{"formula": "Ni3Au3Sn2", "sg": "Pmm2", "xc": "PET-OMat-S (machine-learned potential)", "mean atomic volume [Å³ per atom]": 16}
{"formula": "BC8 elemental silicon", "case": "+1.5% biaxial strain in the (001) plane", "xc": "DFT (PBE)", "mass density [g/cm3]": 2.473, "mean NN distance [Å]": 2.345, "shortest Si–neighbor distance in the first coordination shell [Å]": 2.345, "maximum distance from Si to its first-shell neighbors [Å]": 2.422, "lattice strain Δd/d0 of the (001) planes [%]": -0.803, "lab value": "Si (Si-III (gamma), cubic, Ia-3): density 2.559 g/cm³ (metastable, after pressure release)"}
{"formula": "h-boron nitride", "case": "-0.75% biaxial strain in the (0001) plane", "xc": "DFT-LDA", "computed band gap [eV]": 3.4, "lab value": "unstrained BN (hexagonal, P63/mmc): band gap 5.95 eV (single crystal, direct)"}
{"formula": "monoclinic GeC (germanium carbide)", "sg": "Cm", "case": "-1.2% uniaxial strain along [010]", "xc": "DFT (PBEsol)", "density of states within about 0.2 eV of the Fermi energy [states/eV per atom]": 0.153, "E_strain [meV per atom]": 1.974, "uniaxial stress (tension positive) [GPa]": -3.802}